Computed values

r2SCAN molecular dynamics predicts that one impact of a neutral 5 eV F atom on bare (100)-oriented TiN surface (incident along the normal, on a line that passes 1.08 Å from N at the top and 1.12 Å from Ti 0.2 Å below the top, slab at 0 K) (remark: not checked against measurements; one trajectory, not a mean) has a relaxed final depth of the retained F beneath the highest host atom (above = negative) of -2.0 angstrom and a number of lost slab bonds between the atoms that remain, after relaxing of 0.00.